HISS predicts that orthorhombic NiNa2S2 in Ibam (remark: not the ground state; doubtful: it relaxed to a cell whose proportions differ from the given one's by over 8%) has a theoretical E_gap of 2.01 eV.
PBEsol gives CrNi2Al in Fm-3m (remark: doubtful: the cell is unstable against strain in DFT) a Voigt–Reuss–Hill shear modulus of 56.27 GPa, an E_VRH of 153.1 GPa, an elastic modulus C11 of 199.7 GPa, an elastic modulus C12 of 174.8 GPa, an elastic modulus C44 of 133.8 GPa and a Poisson's ratio from the Hill-averaged bulk and shear moduli of 0.361.
PET-MAD-S 1.6 (machine-learned potential) predicts that tetragonal HfZnN2 in I4_1/amd has an atomic volume of 11.2 Å³ per atom.
PET-OMat-S (machine-learned potential) gives hexagonal HfCo6Ge4 in P-6m2 a K0 of 181 GPa.
MACE-MPA-0 (machine-learned potential) predicts that tetragonal InHfMg2 in P4/mmm has a ΔHf of -0.08 eV/atom.
PBEsol predicts that UCaO4 in R-3m has a static εr of 19.3.
r2SCAN predicts that Ni3Au2Zn3 in P-4m2 (-0.75% uniaxial strain along [001]) has a mean transverse normal strain of 0.297 %.
r2SCAN+D3(BJ) predicts that hexagonal MgCaGe in P-62m has an atomic volume of 22.6 Å³ per atom.